Calculated properties

| Compound | System | Functional | Remark | Result |
|---|---|---|---|---|
| a-SiO2 with an OH site density of 4.1 sites/nm² | MoF6 adsorbed on a full inhibitor layer of ethanol (bound by EtOH + OH* → C2H5O* + H2O; 3.4 per nm²), slab cell with a surface area of 1.45 nm² | transition-state theory on HSE06-D3(BJ)//r2SCAN+rVV10 | not checked against measurements; one patch of a glass that a learned potential made; the slab has a lower form; with estimated vibrations | log10 k_des (k_des in s⁻¹) for desorption of the intact molecule at 250 °C 12.7 |
| bare Ru(0001) | tricarbonyl(2,3-dimethylbutadiene)ruthenium adsorbed on a full inhibitor layer of acetic acid (bound by AcOH → C2H3O2* + ½ H2; 7.6 per nm²), less one molecule per cell,, 1.57 nm² cell | transition-state theory on optB88-vdW//r2SCAN+rVV10 | not checked against measurements; with estimated vibrations | log10 k_des (k_des in s⁻¹) for desorption of the intact molecule at 150 °C 12.1 |